HfCu2S3 [P21/m], (100)-oriented surface, 6.0 Å thick / hybrid DFT (HSE06) / surface energy γ: 0.25 J/m^2
Al2ScLa [P4/mmm], (110)-oriented surface, 5.0 Å thick / DFT (r2SCAN) / surface energy γ: 1.05 J/m^2
Si2C [I-4m2], (100) surface, 8.1 Å film / MACE-MPA-0 (machine-learned potential) / surface energy γ: 1.69 J/m^2
Pd5Te [Cmmm], (100)-oriented surface, 8.1 Å thick / MACE-MPA-0 (machine-learned potential) / surface energy γ: 1.12 J/m^2
BiPd4Pt4 [I4/mmm], (100)-oriented surface, 16.9 Å thick / hybrid DFT (HSE06) (remark: doubtful: it includes the strain energy of another functional's geometry) / surface energy γ: 1.57 J/m^2
ULi2N2 [P-3m1], (11-20)-oriented surface, 6.9 Å thick / DFT (r2SCAN) (remark: doubtful: it includes the strain energy of another functional's geometry) / surface energy γ: 1.14 J/m^2
FeMnGe [Pnma], (100)-oriented surface, 12.8 Å thick / hybrid DFT (HSE06) (remark: doubtful: it includes the strain energy of another functional's geometry) / surface energy γ: 1.67 J/m^2
LaRhPdP2 [P4/nmm], (100) surface, 4.2 Å film / hybrid DFT (HSE06) (remark: doubtful: it includes the strain energy of another functional's geometry) / surface energy γ: 1.25 J/m^2